Calculated properties

1. C-modified Cu(111) (adatom coverage 0.25 ML): r²SCAN+rVV10 (remark: the added element's arrangement is assumed) WF 5.8 eV